Calculated properties

r2SCAN+rVV10 run on Zr(101̄0) contact to 1L ZrNCl (remark: the sheet didn't stay whole) finished: unrelaxed work of separation W_sep = 1.22 J/m^2, interlayer distance = 2.40 Å, contact work function = 3.83 eV, change in vacuum level upon adsorption of the 2D material = 0.619 eV
r2SCAN+rVV10 run on AuIn₂(111) contact to 1L PdSe₂ (remark: the sheet didn't stay whole) finished: unrelaxed work of separation W_sep = 0.675 J/m^2, interlayer distance = 2.24 Å, contact work function = 4.21 eV, change in vacuum level upon adsorption of the 2D material = 0.485 eV
r2SCAN+rVV10 run on NiTe₂ contact to 1L WSSe (S side down) finished: unrelaxed work of separation W_sep = 0.294 J/m^2, interlayer distance = 3.45 Å, contact work function = 4.66 eV, change in vacuum level upon adsorption of the 2D material = -0.667 eV
r2SCAN+rVV10 run on NiSi₂(110) contact to 1L MoSi₂N₄ finished: unrelaxed work of separation W_sep = 0.339 J/m^2, interlayer distance = 3.47 Å, contact work function = 4.80 eV, change in vacuum level upon adsorption of the 2D material = -0.377 eV
r2SCAN+rVV10 run on Ga(010) contact to 1L MoSe₂ finished: unrelaxed work of separation W_sep = 0.546 J/m^2, interlayer distance = 2.71 Å, contact work function = 4.75 eV, change in vacuum level upon adsorption of the 2D material = -0.267 eV
r2SCAN+rVV10 run on Ti₂CCl₂ contact to 1L GeSe finished: unrelaxed work of separation W_sep = 0.271 J/m^2, interlayer distance = 3.40 Å, contact work function = 4.56 eV, change in vacuum level upon adsorption of the 2D material = 0.0862 eV
r2SCAN+rVV10 run on PtTe contact to 1L PbI₂ finished: unrelaxed work of separation W_sep = 0.215 J/m^2, interlayer distance = 3.64 Å, contact work function = 4.79 eV, change in vacuum level upon adsorption of the 2D material = -0.0765 eV
r2SCAN+rVV10 run on monolayer ZrS2 on Bi(01-12) finished: unrelaxed work of separation W_sep = 0.371 J/m^2, interlayer distance = 3.31 Å, contact work function = 4.26 eV, change in vacuum level upon adsorption of the 2D material = 1.03 eV
r2SCAN+rVV10 run on AuIn₂(111) contact to 1L SnSe finished: unrelaxed work of separation W_sep = 0.672 J/m^2, interlayer distance = 2.64 Å, contact work function = 4.21 eV, change in vacuum level upon adsorption of the 2D material = -0.134 eV
r2SCAN+rVV10 run on Mo(110) contact to 1L MoSe₂ finished: unrelaxed work of separation W_sep = 1.53 J/m^2, interlayer distance = 2.47 Å, contact work function = 4.77 eV, change in vacuum level upon adsorption of the 2D material = -0.252 eV
r2SCAN+rVV10 run on W(111) contact to 1L SnSe (remark: the sheet didn't stay whole) finished: unrelaxed work of separation W_sep = 4.01 J/m^2, interlayer distance = 1.71 Å, contact work function = 4.23 eV, change in vacuum level upon adsorption of the 2D material = 0.294 eV
r2SCAN+rVV10 run on Td-MoTe₂ contact to 1L SnSe finished: unrelaxed work of separation W_sep = 0.374 J/m^2, interlayer distance = 3.10 Å, contact work function = 4.78 eV, change in vacuum level upon adsorption of the 2D material = -0.122 eV
r2SCAN+rVV10 run on monolayer BiOCl on Ta(100) finished: unrelaxed work of separation W_sep = 0.834 J/m^2, interlayer distance = 2.39 Å, contact work function = 3.74 eV, change in vacuum level upon adsorption of the 2D material = 0.327 eV
r2SCAN+rVV10 run on ZrC(100) contact to 1L α-In₂Se₃ (octahedral In down) finished: unrelaxed work of separation W_sep = 0.624 J/m^2, interlayer distance = 2.97 Å, contact work function = 4.07 eV, change in vacuum level upon adsorption of the 2D material = -0.301 eV
r2SCAN+rVV10 run on monolayer WSe2 on TiN(100) finished: unrelaxed work of separation W_sep = 0.749 J/m^2, interlayer distance = 2.94 Å, contact work function = 2.81 eV, change in vacuum level upon adsorption of the 2D material = 0.891 eV
r2SCAN+rVV10 run on Tl(101̄0) contact to 1L MoSi₂N₄ finished: unrelaxed work of separation W_sep = 0.296 J/m^2, interlayer distance = 3.24 Å, contact work function = 3.67 eV, change in vacuum level upon adsorption of the 2D material = -0.0930 eV
r2SCAN+rVV10 run on WSi₂(110) contact to 1L WSe₂ finished: unrelaxed work of separation W_sep = 0.652 J/m^2, interlayer distance = 2.92 Å, contact work function = 4.32 eV, change in vacuum level upon adsorption of the 2D material = -0.194 eV
r2SCAN+rVV10 run on IrO₂(110) contact to 1L GaTe finished: unrelaxed work of separation W_sep = 0.634 J/m^2, interlayer distance = 2.11 Å, contact work function = 5.99 eV, change in vacuum level upon adsorption of the 2D material = -1.24 eV
r2SCAN+rVV10 run on NbSe₂ contact to 1L MoSe₂ finished: unrelaxed work of separation W_sep = 0.309 J/m^2, interlayer distance = 3.40 Å, contact work function = 5.81 eV, change in vacuum level upon adsorption of the 2D material = -0.337 eV
r2SCAN+rVV10 run on NbSe₂ contact to 1L WSSe (Se side down) finished: unrelaxed work of separation W_sep = 0.311 J/m^2, interlayer distance = 3.44 Å, contact work function = 5.75 eV, change in vacuum level upon adsorption of the 2D material = 0.200 eV
r2SCAN+rVV10 run on monolayer MoSSe (S side down) on Sc(10-10) (remark: the sheet didn't stay whole) finished: unrelaxed work of separation W_sep = 3.49 J/m^2, interlayer distance = 1.61 Å, contact work function = 3.70 eV, change in vacuum level upon adsorption of the 2D material = 0.729 eV
r2SCAN+rVV10 run on graphite contact to 1L arsenene finished: unrelaxed work of separation W_sep = 0.270 J/m^2, interlayer distance = 3.56 Å, contact work function = 4.30 eV, change in vacuum level upon adsorption of the 2D material = 0.325 eV
r2SCAN+rVV10 run on Ir(111) contact to 1L HfSe₂ (remark: the sheet didn't stay whole) finished: unrelaxed work of separation W_sep = 1.85 J/m^2, interlayer distance = 2.43 Å, contact work function = 5.59 eV, change in vacuum level upon adsorption of the 2D material = -0.694 eV
r2SCAN+rVV10 run on RhTe₂ contact to 1L BiOCl finished: unrelaxed work of separation W_sep = 0.231 J/m^2, interlayer distance = 3.35 Å, contact work function = 5.17 eV, change in vacuum level upon adsorption of the 2D material = -0.0756 eV